Calculated properties

| Crystal | Symmetry | Case | Functional | Remark | Result | experimental value |
|---|---|---|---|---|---|---|
| AuAgPd2In | R3m, No. 160 | - | WC | - | density of states N(E) averaged over approximately EF ± 0.2 eV 0.435 states/eV per atom | - |
| SnReS4 | P3m1, No. 156 | - | rVV10 | - | mass per unit volume 5.720 g/cm3; nearest-neighbor distance averaged over all atoms 2.515 Å; lattice parameter a 3.506 Å; lattice parameter c 11.81 Å; mean distance between the rhenium site and the 6 closest atoms 2.469 Å | - |
| ZrSi5C3Ge3 | P3m1, No. 156 | - | LDA | doubtful | density of states N(E) averaged over approximately EF ± 0.4 eV 0.358 states/eV per atom | - |
| NbW | Cmmm, No. 65 | - | r2SCAN | - | mass per unit volume 13.71 g/cm3; nearest-neighbor distance averaged over all atoms 2.790 Å; lattice parameter a 3.219 Å; unit-cell edge length b 4.559 Å; lattice parameter c 4.570 Å; mean distance between the tungsten site and the 8 closest atoms 2.793 Å | - |
| Pb2SnZnSe4 | Pm, No. 6 | cell parameters taken from Pb2SnZnS4 | r2SCAN | - | strong-absorption edge at α = 10 × 10⁴ cm⁻¹ 2.046 eV; reflectance at 589 nm 36.54 %; refractive index at 589 nm 3.981; absorption index k at 589 nm 0.530; refractive index at 193 nm 1.405; absorption index k at 193 nm 1.999 | - |
| rhodium germanide | Pnma, No. 62 | [010]–[001] shear strain: +2.25% | optB86b-vdW | - | density of states N(E) averaged over approximately EF ± 0.2 eV 0.485 states/eV per atom; E(ε) − E(0) 1.738 meV per atom; τ_shear 1.615 GPa | - |
| Cs2SrSnGeTe4 | Cm, No. 8 | - | r2SCAN | - | direction-averaged hole mass mh (harmonic mean) 0.503 mₑ | - |
| SrCuSn | P63/mmc | - | r2SCAN | - | mean atomic volume 27.2 Å3/atom | - |
| CoAg2AuIn2 | P3m1, No. 156 | - | MS-PBEl | - | magnetization M 0.31 Bohr magnetons per atom | - |
| ordered Hg0.5Zn0.5S | P6_3mc, No. 186 | - | PET-OMat-S (machine-learned potential) | without LO-TO splitting | highest-frequency Γ mode without LO–TO splitting 312 cm⁻¹ | - |
| Ga3B3As4Bi2 | P3m1, No. 156 | [11-20] axis strained uniaxially by +4.5% | r2SCAN | doubtful: the result may have an error that comes from the set-up or the analysis | longest Ga–X distance (X = first-shell neighbor) 2.454 Å | - |
| SnS2O6 | P-3m1, No. 164 | - | r2SCAN+D3(BJ) | - | strong-absorption edge at α = 10 × 10⁴ cm⁻¹ 3.683 eV; reflectance at 589 nm 9.014 %; refractive index at 589 nm 1.858; absorption index k at 589 nm 0.000; refractive index at 193 nm 1.857; absorption index k at 193 nm 0.251 | - |
| Sn6Pb5Si5 | P3m1, No. 156 | - | PBEsol | - | mean atomic volume 31.2 Å3/atom | - |
| Ta8CoPd3 | P4/mmm, No. 123 | - | EAM (force field) | doubtful: it relaxed to a cell whose proportions differ from the given one's by over 8% | mean atomic volume 16.4 Å3/atom | - |
| Al4ZrHfO10 | Amm2, No. 38 | - | LDA | doubtful | electron band mass 1.60 mₑ | - |
| cubic silicon diphosphide | - | - | PBEsol | - | B0 120 GPa | SiP2 (phase not stated): bulk modulus = 128.4 GPa (298 K) |
| BaMgAg2V2O8 | P-3, No. 147 | +1.6% uniaxial deformation along [0001], cell otherwise fixed | HSE06 | - | nearest-neighbor distance averaged over all atoms 1.908 Å; d_min(Ag–first shell) 2.351 Å; longest Ag–X distance (X = first-shell neighbor) 2.470 Å | - |
| AlSCl | R3m, No. 160 | [11-20] axis strained uniaxially by +0.8% | rev-vdW-DF2 | - | computed minimum vertical band gap 3.706 eV | - |
| NbRhCu2Ni2 | Imm2, No. 44 | - | PBEsol | - | mean atomic volume 12.2 Å3/atom | - |
| NbCo6Ti5 | Cmmm | at 2 GPa | PBEsol | - | spin polarization P close to the Fermi level 7.76 %; largest on-site spin moment 0.763 μ_B | - |
| HgZn4Se4Te | R3m, No. 160 | - | r2SCAN | - | computed Eg 0.00 eV | - |
| ordered AlP0.625As0.375 | Pm, No. 6 | - | SOGGA11 | - | enthalpy of formation -0.71 eV per atom | - |
| TiCuB | R3m, No. 160 | - | LAK | doubtful: it includes the strain energy of another functional's geometry | total-energy difference E − E_P-3m1 6.74 meV per atom | - |
| carbon ditelluride | Pbcn, No. 60 | - | HSE06+D3 | doubtful | electron band mass 0.74 mₑ | - |